bare TiN(100), reaction Mo(C6H6)2 → C12H11Mo* + H* (by C-H scission, on the surface's metal atoms) at a full inhibitor layer of bis(dimethylamino)dimethylsilane (bound by SiMe2(NMe2)2 → SiC4H12N* + C2H6N*; 1.1 per nm²), 1.78 nm² cell by optB88-vdW//r²SCAN+rVV10 (remark: not checked against measurements; from a constrained structure, not a true saddle; its electronic state is in doubt) -> activation barrier (from the adsorbed state) 2.03 eV
chlorinated monoclinic HfO2(-111), with 2.3 terminal Cl and 6.9 bridging Cl per nm², etch step *HfCl3 + HCl(g) → *HfCl3-Cl + H (on 1 O) (HCl splitting its H-Cl bond), 1.31 nm² cell by r²SCAN+rVV10 (remark: not checked against measurements; includes the strain of a crowded layer) -> activation barrier (from the adsorbed state) 1.46 eV, transition-state energy (relative to the separated reactants) 1.18 eV, reverse barrier 0.26 eV, overall barrier (largest rise from any state to a later one) 1.46 eV
bare Mo(110) slab, reaction aniline → C6H6N* + H* (by C-H scission), supercell area of 1.12 nm² by optB88-vdW//r²SCAN+rVV10 (remark: r2SCAN+rVV10 missed its lab check on barriers) -> activation barrier (from the adsorbed state) 0.90 eV, transition-state energy (relative to the separated reactants) -2.03 eV
amorphous Al2O3 surface bearing 7.2 OH groups per nm², reaction Si2H6 → SiH2(SiH3)* + H*, supercell area of 1.11 nm² by r²SCAN+rVV10 (remark: this method missed its lab check on barriers; a lower path may exist; includes a surface proton's move; one patch of a glass that a learned potential made; the saddle may be that of another motion; the slab has a lower form) -> activation barrier (from the adsorbed state) 1.43 eV